Calculated properties

Calculations on gaseous MoCl5(NiPr2) (name: pentachloro(diisopropylamido)molybdenum) with G0W0@ωB97X-D3(BJ)//ωB97X-D3(BJ) (remark: not checked against measurements; spin-contaminated) yield a binding energy of the occupied level numbered 31 from the HOMO, degenerate sets counted once of 23.3 eV, a binding energy of the occupied level numbered 32 from the HOMO, degenerate sets counted once of 24.0 eV, a binding energy of the occupied level numbered 33 from the HOMO, degenerate sets counted once of 24.2 eV, a binding energy of the occupied level numbered 34 from the HOMO, degenerate sets counted once of 24.4 eV, a binding energy of the occupied level numbered 35 from the HOMO, degenerate sets counted once of 24.6 eV and a binding energy of the occupied level numbered 36 from the HOMO, degenerate sets counted once of 25.0 eV.

With PBEsol ΔSCF on r2SCAN+rVV10 geometries, we obtain for a surface W atom (bonded to 10 W, and to O of the adsorbate; level with the adsorbate-free surface's top heavy atom; one of 2 alike) beside reacted SOCl2 (split into S (on W), O (on W) and 2 × Cl (on W)) on pristine W(110) (areal coverage of 0.88 per square nanometer) (remark: its lab check passed, but had no case like this; other products may be lower) a W 4f7/2 BE (vs. E_F, one-point calibration to experiment) of 31.33 eV and a W 4f7/2 relative binding energy (substrate line set to zero) of -0.06 eV.

Calculations on hydroxylated α-Al2O3(0001) with 5.1 terminal OH and 5.1 bridging OH per nm², with CF2 adsorbed (not dissociated, surface concentration 0.73E14 cm-2) with rev-vdW-DF2//r2SCAN+rVV10 (remark: not checked against measurements; at best metastable, as a reacted form is lower in r2SCAN+rVV10; a bond of the surface opens) yield an energy of adsorption, negative when adsorption is favorable of -1.01 eV.

With r2SCAN ΔSCF on r2SCAN+rVV10 geometries, we obtain for a C atom (in C5H7O2; bonded to H and 2 C) of reacted acetylacetone (enol) (split into C5H7O2 (on Zn) and H (on O)) on pristine wurtzite ZnO(10-10) (areal coverage of 0.75 per square nanometer) (remark: other products may be lower) a C 1s core-level binding energy (CLBE, from the surface's pre-adsorption vacuum level, aligned to one measured peak) of 289.41 eV.

Calculations on an Rh atom dissolved interstitially in amorphous GeSe (net charge +2, Fermi energy at midgap, cell average over ground-state sites) with PBEsol on r2SCAN geometries (remark: not checked against measurements; a learned potential made the glass) yield an insertion energy relative to bulk Rh of -0.40 eV and an incorporation energy relative to an isolated Rh atom of -7.08 eV.

With r2SCAN, we obtain for a free-standing 1.11 nm thick (001) film of NiSi in Pnma (16 atomic layers, both faces Si-terminated and cut 0.59 Å above the next Ni layer, with 5.9 Cl atoms/nm² adsorbed in an ordered layer on the top face) (remark: not checked against measurements) an E_ads per Cl atom (vs. ½ Cl2, negative = exothermic, ZPE excluded) of -2.44 eV.

With optB88-vdW on rev-vdW-DF2 geometries, we obtain for an ordered monolayer of the carboxylic acid C8H8O2 (R-COOH → RCOO* + ½ H2, R = benzyl) on pristine Rh(111) (coverage 4.02 molecules nm⁻², 2 per surface cell) (remark: not checked against measurements; noisy by about 0.05 eV) a WF of the uncoated surface of 5.45 eV.

With harmonic transition-state theory on optB88-vdW//rev-vdW-DF2, we obtain for Al(CH3)2Cl2* → Al(CH3)2Cl* + Cl* on Al/Ru-terminated RuAl(110) (remark: the same calculation in rev-vdW-DF2 missed its lab check on barriers; no saddle was found on the path; further bonds break past the saddle) a log10(k_rev/s⁻¹) at 300 °C, per site at unit coverages of 10.3.

With PBEsol, we obtain for the band of the Zn-O stretch of O bonded to Ga, In and Zn (mixed with the In-O stretch of O bonded to Ga, In and Zn; skeletal bend at Ga bonded to five O; one mode per cell) at the reacting site before the step O-H* + O-ZnEt* → (O)2Zn* + C2H6 (earlier: ZnEt2 binds at O-H and loses Et as C2H6) on a-InGaZnO4 with 6.9 surface OH sites per nm² (cell area 1.2 nm²) (remark: not checked against measurements; one small patch, and a learned potential made the glass; rough, from few k-points) an in-plane IR intensity per cell (x + y) of 140 km/mol.

With PBEsol on HSE06 geometries, we obtain for Sc on Hf's site next to Ta on Hf's site in monoclinic HfO2 in P21/c (charge -1, spin 1/2, about C1 symmetry, nucleus: Ta with 7 O at 2.01 to 2.24 Å, part of the defect and with the most spin) (remark: transition-metal guests' couplings missed their lab check; much of the isotropic part may be the PAW potential's error; the PAW potential made test molecules' isotropic parts too large; the orbital term is left out, and may be large; the isotropic part lacks core polarization) an isotropic part a_iso of the ¹⁸¹Ta hyperfine tensor of -262 MHz.

With r2SCAN+rVV10, we obtain for Hf0.5Zr0.5O2 in the orthorhombic Pbcn structure with 6.25% Y and 6.25% Ta substitution on the cation sublattice (0% biaxial strain relative to the polar phase's (001) plane, lowest-energy orientation for this phase, one Hf14Zr14Y2Ta2O64 SQS cell) (remark: not checked against measurements) a shortest pseudocubic lattice parameter of 5.050 Å, an intermediate pseudo-cubic cell parameter of 5.255 Å and a longest cell edge in the pseudocubic setting of 5.616 Å.

Calculations on interstitial H near the interface of GeO2 on Ge(110) (0.9 Å into the amorphous GeO2 from interface 2, bonded to 1 O at charge +1, bonded to 1 O at charge -1) with HISS (remark: one site in one model; includes a wider rearrangement of the stack; the H stays a proton, with its electrons on the stack's own atoms; the same calculation in HSE06 missed its lab check) yield a thermodynamic transition level ε(+1/-1) relative to the Ge valence band maximum of 0.74 eV.

Calculations on Co/Si-terminated CoSi2(110) with adsorbed CH3NHCH2 with r2SCAN+rVV10//rev-vdW-DF2 (remark: the same calculation in rev-vdW-DF2 missed its lab check) yield a formation energy (gas-phase references: CH4, NH3, H2) of 0.92 eV.

With HSE06, we obtain for Ga_Mg-Vac_Mg in B1 MgO (charge 0, spin 1/2, about Cs symmetry, nucleus: O with 5 Mg at 2.00 to 2.05 Å, 3.05 Å from the atom with the most spin) (remark: HSE06, which gave the structure, may spread the hole too far) a ¹⁷O principal hyperfine coupling constant (smallest in magnitude) of 2.53 MHz, a principal component of A(¹⁷O) with the second-largest magnitude of 2.54 MHz, a principal component of A(¹⁷O) with the largest absolute value of -15.5 MHz and an A_iso^core(¹⁷O) of 4.90 MHz.

Calculations on iron diffusion via vacancies in cubic Ta in Im-3m (substituting for Ta, as a complex with a vacant Ta site) with PBEsol on r2SCAN geometries (remark: not checked against measurements) yield a migration energy for three-dimensional diffusion of 1.64 eV, a highest transition-state energy among the impurity hops, referenced to the ground-state impurity–vacancy complex of 1.64 eV and an E_b(solute–vacancy), with E_b > 0 for attraction of 0.37 eV.

Calculations on a bilayer of GaSe-type Ga2SeTe (Te-Ga-Ga-Se from the bottom) on ZrSe2 sliding from AbC AccA to AbC BaaB stacking (stacking listed bottom to top, anions in uppercase, layers strained to a common in-plane lattice constant) with HSE06-D3(BJ) on r2SCAN+rVV10 geometries (remark: not checked against measurements) yield a change in the electrostatic potential step (top vacuum minus bottom vacuum) of -92.9 mV and a switchable 2D polarisation (half the magnitude of the change in vertical dipole per unit area) of 0.411 pC/m.

Calculations on the aqueous cleavage of the Si-H bond of Si-H at a corner of a ten-atom cage cut from silicon and capped with H, as on a (111) face (a cluster model of silicon) by F⁻ with NH4⁺ (3 further explicit waters, etchant at 1 mol/L, its parts already together, an alternative to the lowest path found, associative path) with ωB97M-V/SMD//B3LYP-D4 (remark: this method missed its lab check; rough, as a constrained structure stands in for a saddle) yield a ΔG‡(25 °C, largest rise from reactants or any earlier minimum) of 135.1 kJ/mol.

With HSE06, we obtain for an O vacancy near the interface of Hf0.5Zr0.5O2 on SiO2 on Si(001) (interface 4 (bottom Si(001) face against a-SiO2), d = 1.3 Å into the SiO2, site bonded to 2 Si atoms) (remark: one site in one model; this method missed its lab check) an isotropic HFCC (29Si) of the atom with the largest spin population, charge state +1 of -399.7 MHz.

Calculations on Ni at the coincidence-site-lattice (CSL) interface of Cu(111) and trigonal Ta2N(0001) with Ta termination (substitutional solute on the Cu sublattice at 1.0 Å from the interfacial plane, 0.72 nm² per solute, 13:9 supercell matching, rotation 13.9°, in-plane strain in Ta2N of -1.2% and -1.2%) with r2SCAN (remark: not checked against measurements; an idealized interface, with no sites tried inside the Ta2N) yield a solute binding energy relative to a substitutional site in bulk Cu, negative if bound of -0.23 eV.

With r2SCAN, we obtain for P_Si-O_i in α-quartz SiO2 (spin magnetic moments of 1 and 0 μB in charge states 0 and -1, respectively, metastable in charge state 0) (remark: from an extrapolated curve; such values missed their lab check) a ΔE_rel at q = 0, initial geometry q = -1 of 1.69 eV.

Calculations on the etch step (*N)2(*NH)SiF + HF(g) + NH3(g) → (*N)(*NH)SiF2 + *NH + NH3(g) (HF breaking the Si-N back bond (to *N), with NH3 as the proton's relay) on amorphous Si3N4 with 4.3 F and 4.3 NH per nm² (at the Si that starts bonded to F at 1.59, N at 1.69, N at 1.80 and N at 1.84 Å, whose 1.84 Å bond breaks, 1.16 nm² cell) with transition-state theory on r2SCAN+rVV10 (remark: this method missed its lab check on barriers; its edge-sharing tetrahedra may be unusually reactive; one patch of a glass that a learned potential made; one site of one small amorphous model; the surface is metastable, as it has a lower form) yield a log10 of the rate constant in s⁻¹ for reaction from the adsorbed state at 25 °C of 6.3, a log10 of the rate constant in s⁻¹ for reaction from the adsorbed state at 250 °C of 8.9 and a log10 of the rate constant in s⁻¹ for reaction from the adsorbed state at 600 °C of 10.3.

With DD-PBE0 on HSE06 geometries, we obtain for Al_Si-C_Si in 3C-SiC in F-43m (3C polytype, charge 0, spin 1/2, about Cs symmetry, nucleus: C with 4 C at 1.59 to 1.69 Å, part of the defect, 1.59 Å from the atom with the most spin) an isotropic ¹³C hyperfine coupling constant of -15.6 MHz, a dipolar part of the ¹³C hyperfine interaction, (A∥ − A_iso)/2 of 1.35 MHz and a Voronoi atomic spin population ρ of 0.001 electrons.

Calculations on an O atom (of a hydroxyl; neighbours Ga at 2.05 Å (which has 6 O), In at 2.26 Å (5 O), In at 2.54 Å (5 O); H at 0.984 Å; 0.98 Å from the defect) at interstitial H (charge +1; as a hydroxyl; nearest metals Ga at 2.4 Å, In at 2.6 Å, Zn at 2.6 Å, Ga at 2.8 Å and In at 3.1 Å) in a-InGaZnO (In:Ga:Zn = 3:2:1) (convolved with a 1 eV broadening function, energies calibrated on the observed peak of ZnO) with LAK with a full core hole on r2SCAN geometries (remark: such values missed their lab check; a learned potential made the glass) yield an E_onset (O K-edge, σ = 0.25 Mb) of 533.08 eV, a center of mass of the O K-edge XAS spectrum between 528 and 548 eV of 539.06 eV, a photon energy of the 1st of 3 absorption maxima at the oxygen K edge of 536.0 eV, an O K-edge NEXAFS peak energy (2nd peak out of 3) of 538.6 eV and an energy of the 3rd of 3 peaks in the O K-edge XAS spectrum of 541.1 eV.

With PBEsol, we obtain for the band of the bend of OH bonded to Si (mixed with the Si-O stretch of OH bonded to Si; 2 modes per cell) at the reacting site after the step O-H* + HfCl4 → O-HfCl3* + HCl on Si0.5Ge0.5(100), with OH on each dimer's Si and H on its Ge, on alternate sides of the row (cell area 1.2 nm²) (remark: not checked against measurements; one random arrangement of the alloy; the product may have lower forms) an absolute IR intensity A per cell (E-field perpendicular to the surface) of 74 km/mol.